When Ta3HfC2P2 in P3m1 is calculated with MACE-MPA-0 (machine-learned potential) (remark: without LO-TO splitting), the top zone-centre optical mode is 416 cm⁻¹. When Ag3Cd3Sn2 in Pmm2 is calculated with GGA-PBEsol, the longest Sn bond length in the first coordination shell is 3.463 Å. We ran GGA-PBE on Ge3Si2C in Imm2 and found that its density of states N(E) averaged over approximately E_F ± 0.2 eV is 0.084 states/eV per atom. When Gd2O3 in P-4m2 is calculated with SevenNet-l3i5 (machine-learned potential), the bulk modulus B_0 is 111 GPa. In the lab, Gd2O3 (C-type cubic, Ia-3) shows a bulk modulus of 134 GPa (B0' fixed at 4).